First-principles data

Within HISS, Mo3NbN4 (I4/mmm) is found to have a calculated band-gap energy of 0.0 eV.

orthorhombic Ga₂InAs₃ (Imm2) was studied in HSE06, where its calculated band-gap energy equals 0.7 eV.

MgCoMn3O8 (P63mc) was studied in r2SCAN0 (remark: not the ground state; doubtful: the k-points may have missed a band edge, or a crossing of bands), where its calculated band-gap energy equals 3.8 eV.

Within HISS+SOC, CaZn3Au4 (P4/mmm) is found to have a calculated band-gap energy of 0.0 eV.